compound; system; functional; remark; result
an isolated pair of neutral Na and Kr atoms; lowest electronic state found, relative to the separate atoms; scalar-relativistic MP2; not checked against measurements; "E_int at R = 0.2 Å 7617.5 eV; E_int at R = 0.25 Å 4796.6 eV; E_int at R = 0.3 Å 3145.7 eV; E_int at R = 0.35 Å 2140.7 eV; E_int at R = 0.4 Å 1511.4 eV; E_int at R = 0.45 Å 1105.2 eV"
isolated neutral Ge–Bi atom pair; lowest potential curve found, separated-atom asymptote set to zero; scalar-relativistic ωB97M-V; "not checked against measurements; lacks spin-orbit coupling, which matters here"; "E_int at R = 1.1 Å 141.8 eV; E_int at R = 1.2 Å 90.39 eV; E_int at R = 1.3 Å 58.14 eV; E_int at R = 1.4 Å 37.41 eV; E_int at R = 1.5 Å 23.80 eV; E_int at R = 1.6 Å 14.72 eV"
isolated neutral Al–Ta atom pair; lowest potential curve found, separated-atom asymptote set to zero; scalar-relativistic CCSD(T); "not checked against measurements; lacks spin-orbit coupling, which matters here"; "E_int at R = 0.9 Å 176.2 eV; E_int at R = 1 Å 115.0 eV; E_int at R = 1.1 Å 74.32 eV; E_int at R = 1.2 Å 48.33 eV; E_int at R = 1.3 Å 31.66 eV; E_int at R = 1.4 Å 20.88 eV"
isolated neutral K–Hf atom pair; lowest potential curve found, separated-atom asymptote set to zero; scalar-relativistic LDA; not checked against measurements; "E_int at R = 0.7 Å 579.7 eV; E_int at R = 0.8 Å 351.2 eV; E_int at R = 0.9 Å 217.5 eV"
isolated neutral He–Ca atom pair; lowest potential curve found, separated-atom asymptote set to zero; scalar-relativistic PBE0; not checked against measurements; "E_int at R = 2 Å 0.762 eV; E_int at R = 2.2 Å 0.536 eV; E_int at R = 2.4 Å 0.391 eV; E_int at R = 2.6 Å 0.284 eV; E_int at R = 2.8 Å 0.202 eV; E_int at R = 3 Å 0.139 eV"
an isolated pair of neutral Li and Si atoms; lowest electronic state found, relative to the separate atoms; scalar-relativistic PBE0; not checked against measurements; "E_int at R = 1.2 Å 8.352 eV; E_int at R = 1.3 Å 6.023 eV; E_int at R = 1.4 Å 4.280 eV; E_int at R = 1.5 Å 2.577 eV; E_int at R = 1.6 Å 1.217 eV; E_int at R = 1.8 Å -0.535 eV"
isolated neutral Cs–Hf atom pair; lowest potential curve found, separated-atom asymptote set to zero; scalar-relativistic PBE0; "not checked against measurements; lacks spin-orbit coupling, which matters here"; "E_int at R = 1.2 Å 138.5 eV; E_int at R = 1.3 Å 95.20 eV; E_int at R = 1.4 Å 65.42 eV; E_int at R = 1.5 Å 45.22 eV; E_int at R = 1.6 Å 31.46 eV; E_int at R = 1.8 Å 15.01 eV"
isolated neutral Rb–Sr atom pair; lowest potential curve found, separated-atom asymptote set to zero; scalar-relativistic MP2; not checked against measurements; "E_int at R = 0.8 Å 450.5 eV; E_int at R = 0.9 Å 300.7 eV; E_int at R = 1 Å 205.6 eV; E_int at R = 1.1 Å 143.3 eV; E_int at R = 1.2 Å 101.8 eV; E_int at R = 1.3 Å 72.62 eV"
isolated neutral Sc–Fe atom pair; lowest potential curve found, separated-atom asymptote set to zero; scalar-relativistic Hartree-Fock; not checked against measurements; "E_int at R = 0.2 Å 10235.5 eV; E_int at R = 0.25 Å 6330.0 eV; E_int at R = 0.3 Å 4059.3 eV; E_int at R = 0.35 Å 2717.7 eV; E_int at R = 0.4 Å 1901.4 eV; E_int at R = 0.45 Å 1384.7 eV"
isolated neutral Cr–Au atom pair; lowest potential curve found, separated-atom asymptote set to zero; scalar-relativistic Hartree-Fock; not checked against measurements; "E_int at R = 0.3 Å 10480.7 eV; E_int at R = 0.35 Å 6978.7 eV; E_int at R = 0.4 Å 4748.1 eV; E_int at R = 0.45 Å 3334.5 eV; E_int at R = 0.5 Å 2410.8 eV; E_int at R = 0.6 Å 1326.2 eV"
an isolated pair of neutral Al and Co atoms; lowest electronic state found, relative to the separate atoms; scalar-relativistic PBE0; not checked against measurements; "E_int at R = 0.45 Å 950.1 eV; E_int at R = 0.5 Å 699.8 eV; E_int at R = 0.6 Å 403.4 eV; E_int at R = 0.7 Å 245.5 eV; E_int at R = 0.8 Å 147.9 eV; E_int at R = 0.9 Å 88.16 eV"
isolated neutral C–Te atom pair; lowest potential curve found, separated-atom asymptote set to zero; scalar-relativistic PBE0; not checked against measurements; "E_int at R = 0.45 Å 907.8 eV; E_int at R = 0.5 Å 679.1 eV; E_int at R = 0.6 Å 388.5 eV; E_int at R = 0.7 Å 231.4 eV; E_int at R = 0.8 Å 144.1 eV; E_int at R = 0.9 Å 93.06 eV"
isolated neutral Cs–Re atom pair; lowest potential curve found, separated-atom asymptote set to zero; scalar-relativistic CCSD(T); not checked against measurements; E_int at R = 1.1 Å 215.3 eV
isolated neutral S–Xe atom pair; lowest potential curve found, separated-atom asymptote set to zero; scalar-relativistic ωB97M-V; not checked against measurements; "E_int at R = 1.2 Å 78.33 eV; E_int at R = 1.3 Å 52.86 eV; E_int at R = 1.4 Å 35.11 eV; E_int at R = 1.5 Å 22.98 eV; E_int at R = 1.6 Å 14.82 eV; E_int at R = 1.8 Å 5.854 eV"
isolated neutral Li–Cs atom pair; lowest potential curve found, separated-atom asymptote set to zero; scalar-relativistic PBE0; not checked against measurements; "E_int at R = 2.4 Å 0.763 eV; E_int at R = 2.6 Å 0.294 eV; E_int at R = 2.8 Å -0.057 eV; E_int at R = 3 Å -0.307 eV"
isolated neutral Se–Os atom pair; lowest potential curve found, separated-atom asymptote set to zero; scalar-relativistic Hartree-Fock; not checked against measurements; "E_int at R = 0.35 Å 8840.7 eV; E_int at R = 0.4 Å 6050.1 eV; E_int at R = 0.45 Å 4270.4 eV; E_int at R = 0.5 Å 3059.1 eV; E_int at R = 0.6 Å 1597.4 eV; E_int at R = 0.7 Å 891.9 eV"
isolated neutral Li–Pd atom pair; lowest potential curve found, separated-atom asymptote set to zero; scalar-relativistic CCSD(T); not checked against measurements; "E_int at R = 0.35 Å 818.1 eV; E_int at R = 0.4 Å 572.3 eV; E_int at R = 0.45 Å 409.4 eV; E_int at R = 0.5 Å 299.6 eV; E_int at R = 0.6 Å 170.2 eV; E_int at R = 0.7 Å 102.0 eV"
isolated neutral Si–Sc atom pair; lowest potential curve found, separated-atom asymptote set to zero; scalar-relativistic r²SCAN; not checked against measurements; "E_int at R = 0.45 Å 909.1 eV; E_int at R = 0.5 Å 675.5 eV; E_int at R = 0.6 Å 403.3 eV; E_int at R = 0.7 Å 262.8 eV; E_int at R = 0.8 Å 177.7 eV; E_int at R = 0.9 Å 117.2 eV"
isolated neutral C–Rh atom pair; lowest potential curve found, separated-atom asymptote set to zero; scalar-relativistic CCSD(T); not checked against measurements; "E_int at R = 0.15 Å 8896.3 eV; E_int at R = 0.2 Å 5252.7 eV; E_int at R = 0.25 Å 3322.5 eV; E_int at R = 0.3 Å 2175.8 eV; E_int at R = 0.35 Å 1475.4 eV; E_int at R = 0.4 Å 1035.9 eV"
isolated neutral Y–Cd atom pair; lowest potential curve found, separated-atom asymptote set to zero; scalar-relativistic Hartree-Fock; not checked against measurements; "E_int at R = 0.7 Å 944.0 eV; E_int at R = 0.8 Å 566.9 eV; E_int at R = 0.9 Å 344.6 eV; E_int at R = 1 Å 216.9 eV; E_int at R = 1.1 Å 141.4 eV; E_int at R = 1.2 Å 94.77 eV"
isolated neutral Co–Re atom pair; lowest potential curve found, separated-atom asymptote set to zero; scalar-relativistic Hartree-Fock; "not checked against measurements; lacks spin-orbit coupling, which matters here"; "E_int at R = 1 Å 138.9 eV; E_int at R = 1.1 Å 85.64 eV; E_int at R = 1.2 Å 54.23 eV; E_int at R = 1.3 Å 35.66 eV; E_int at R = 1.4 Å 24.94 eV; E_int at R = 1.5 Å 18.69 eV"
isolated neutral Al–Nb atom pair; lowest potential curve found, separated-atom asymptote set to zero; scalar-relativistic r²SCAN; not checked against measurements; "E_int at R = 1.8 Å 2.591 eV; E_int at R = 2 Å 0.095 eV; E_int at R = 2.2 Å -1.435 eV; E_int at R = 2.4 Å -2.068 eV"
isolated neutral Fe–As atom pair; lowest potential curve found, separated-atom asymptote set to zero; scalar-relativistic r²SCAN; not checked against measurements; "E_int at R = 1.2 Å 37.67 eV; E_int at R = 1.3 Å 22.90 eV; E_int at R = 1.4 Å 13.28 eV; E_int at R = 1.5 Å 7.202 eV; E_int at R = 1.6 Å 3.389 eV; E_int at R = 1.8 Å -0.568 eV"
isolated neutral Ni–Cd atom pair; lowest potential curve found, separated-atom asymptote set to zero; scalar-relativistic MP2; not checked against measurements; "E_int at R = 0.8 Å 367.8 eV; E_int at R = 0.9 Å 231.6 eV; E_int at R = 1 Å 148.2 eV; E_int at R = 1.1 Å 95.32 eV; E_int at R = 1.2 Å 61.33 eV; E_int at R = 1.3 Å 39.10 eV"